{"formula": "ordered GaTe₀.₅Se₀.₅", "sg": "No. 186", "case": "neutral antisite Te on the Se sublattice (Te_Se), pure-element reservoirs, 72-atom supercell", "xc": "r2SCAN+D3(BJ)", "E_f [eV]": 0.42}